r2SCAN predicts that a Bi-for-Sn substitution (BiSn) in rutile SnO$_2$ in P4$_2$/mnm (charge state -1) (remark: such values missed their lab check, which had only other elements) has an initial-state Sn 3d core-level shift (CLS) in binding energy vs. pristine bulk, mean over 2 atoms 3.3 Å from the defect centre of -0.54 eV and an initial-state Sn 3d core-level shift (CLS) in binding energy vs. pristine bulk, mean over 3 atoms 3.8 Å from the defect centre of -0.35 eV.